formula & symmetry & case & functional & theoretical smallest direct gap [eV] \\
\hline
Ca$_2$MgO$_3$(11$\bar{2}$0) slab & P$\bar{3}$m1 & film thickness 6.5 Å & sX-LDA & 3.426 \\